According to LAK on r2SCAN geometries, an O atom (bonded to 3 In and 1 Ga; 2.78 Å from the defect) at an O vacancy holding one H (charge +1; as H on metal; the missing O was bonded to 3 In; nearest metals In at 2.2 Å, In at 2.5 Å, In at 2.6 Å, In at 2.8 Å and Ga at 3.0 Å) in amorphous In-Ga oxide (In:Ga = 3:1) (remark: such values missed their lab check; a learned potential made the glass) has a C_Q (e²qQ/h) of ¹⁷O of 2.40 MHz. At the r²SCAN level, an O atom (bonded to 1 In and 3 Zn; 2.81 Å from the defect) at an O vacancy with one H 2.6 Å away (charge -1; as H on metal; the missing O was bonded to 1 Ga and 3 Zn; the metals nearest to the vacant site are Ga at 1.5 Å, Zn at 1.7 Å, Zn at 1.8 Å, Zn at 3.0 Å and Ga at 3.3 Å) in amorphous InGaZnO_x (In/Ga/Zn molar ratio 1/3/2) (remark: such values missed their lab check; a learned potential made the glass; metals trap two of the electrons, and in HSE06 such forms are almost never as stable as charge +1) shows a C_Q (e²qQ/h) of ¹⁷O of 3.03 MHz and an electric field gradient asymmetry parameter of 0.48. According to HSE06 on r2SCAN geometries, an O atom (bonded to 1 In, 1 Ga and 2 Zn at 1.99 to 2.11 Å) in amorphous InGaZnO_x (In/Ga/Zn molar ratio 1/3/6) (pristine, quenched model 6) (remark: such values missed their lab check; a learned potential made the glass) has a C_Q (e²qQ/h) of ¹⁷O of 2.58 MHz. According to r²SCAN, an O atom (bonded to 1 In and 2 Zn; 3.53 Å from the defect) at an O vacancy (charge 0; the missing O was bonded to 2 In, 1 Ga and 1 Zn; nearest metals Ga at 1.6 Å, In at 1.9 Å, Zn at 2.3 Å, In at 2.7 Å and Ga at 3.0 Å) in amorphous InGaZnO_x (In/Ga/Zn molar ratio 1/1/2) (remark: such values missed their lab check; a learned potential made the glass; includes a lasting rearrangement of the glass) has a C_Q (e²qQ/h) of ¹⁷O of 4.33 MHz and an electric field gradient asymmetry parameter of 0.34. According to HSE06 on r2SCAN geometries, an O atom (neighbours Ga at 1.88 Å (which has 5 O), Ga at 1.89 Å (5 O), Ga at 1.98 Å (4 O); 2.93 Å from the defect) at an O vacancy (charge 0; the missing O was bonded to 3 Ga; nearest metals Ga at 1.4 Å, Ga at 1.7 Å, Ga at 2.8 Å, Ga at 3.1 Å and Ga at 3.3 Å) in a-In-Ga-O (cation ratio In:Ga = 1:5) (remark: such values missed their lab check; a learned potential made the glass; includes a lasting rearrangement of the glass) has a C_Q (e²qQ/h) of ¹⁷O of 4.03 MHz and an electric field gradient asymmetry parameter of 0.46. At the HSE06 on r2SCAN geometries level, an O atom (bonded to 2 In, 1 Ga and 1 Zn at 1.87 to 2.23 Å) in amorphous In-Ga-Zn oxide (In:Ga:Zn = 2:3:1) (defect-free, quenched sample 8) (remark: such values missed their lab check; a learned potential made the glass) shows a C_Q (e²qQ/h) of ¹⁷O of 2.91 MHz. At the HSE06 on r2SCAN geometries level, an O atom (bonded to 3 In at 2.07 to 2.15 Å) in amorphous InGaZnO_x (In/Ga/Zn molar ratio 10/1/1) (pristine, quenched model 5) (remark: such values missed their lab check; a learned potential made the glass) shows a C_Q (e²qQ/h) of ¹⁷O of 5.35 MHz. According to HSE06 on r2SCAN geometries, an O atom (bonded to 3 In; 2.65 Å from the defect) at an O vacancy with one H 2.3 Å away (charge -1; as H on metal; the missing O was bonded to 1 In and 2 Zn; the metals nearest to the vacant site are Zn at 1.5 Å, Zn at 1.6 Å, In at 1.8 Å, In at 3.0 Å and In at 3.7 Å) in a-In-Zn-O (cation ratio In:Zn = 5:1) (remark: such values missed their lab check; a learned potential made the glass; it may ionize in a larger cell; metals trap two of the electrons, and in HSE06 such forms are almost never as stable as charge +1) has a C_Q (e²qQ/h) of ¹⁷O of 3.30 MHz. According to r²SCAN, an O atom (bonded to 1 In and 2 Ga; 3.41 Å from the defect) at interstitial H (charge -1; as H on metal; nearest metals Ga at 1.6 Å, Zn at 2.1 Å, In at 2.8 Å, Zn at 3.0 Å and Zn at 3.2 Å) in amorphous InGaZnO_x (In/Ga/Zn molar ratio 1/2/1) (remark: such values missed their lab check; a learned potential made the glass; usually not the lowest form at this charge) has a C_Q (e²qQ/h) of ¹⁷O of 5.72 MHz and an electric field gradient asymmetry parameter of 0.49. According to HSE06 on r2SCAN geometries, an O atom (bonded to 3 In; 3.98 Å from the defect) at interstitial H (charge -1; as a hydroxyl; nearest metals Zn at 2.4 Å, In at 2.5 Å, Zn at 2.7 Å, In at 2.8 Å and In at 3.0 Å) in amorphous InGaZnO_x (In/Ga/Zn molar ratio 4/1/1) (remark: such values missed their lab check; a learned potential made the glass; it may ionize in a larger cell; metals trap two of the electrons, and in HSE06 such forms are almost never as stable as charge +1) has a C_Q (e²qQ/h) of ¹⁷O of 5.48 MHz. According to LAK on r2SCAN geometries, an O atom (bonded to 2 In and 1 Ga; 3.83 Å from the defect) at an O vacancy holding one H (charge -1; as H on metal; the missing O was bonded to 1 In and 2 Ga; nearest metals Ga at 1.8 Å, Ga at 2.0 Å, In at 2.4 Å, Ga at 2.8 Å and In at 3.1 Å) in a-In-Ga-O (cation ratio In:Ga = 2:1) (remark: such values missed their lab check; a learned potential made the glass; it may ionize in a larger cell; metals trap two of the electrons, and in HSE06 such forms are almost never as stable as charge +1) has a C_Q (e²qQ/h) of ¹⁷O of 5.53 MHz. At the HSE06 on r2SCAN geometries level, an O atom (bonded to 3 Ga; 3.83 Å from the defect) at an O vacancy holding one H (charge +1; as H on metal; the missing O was bonded to 3 Ga; nearest metals Ga at 1.6 Å, Ga at 1.9 Å, Ga at 3.0 Å, Ga at 3.2 Å and Ga at 3.6 Å) in a-Ga-Zn-O (cation ratio Ga:Zn = 5:1) (remark: such values missed their lab check; a learned potential made the glass; includes a lasting rearrangement of the glass) shows a C_Q (e²qQ/h) of ¹⁷O of 6.29 MHz.